B3LYP-D4/C-PCM with 12 explicit outer waters run on aqueous [GeF3]⁻, trigonal pyramidal, singlet finished: mean bond length from Ge to F = 1.889 Å, number of hydrogen bonds donated to the outer waters = 0.00, number of hydrogen bonds accepted from the outer waters = 5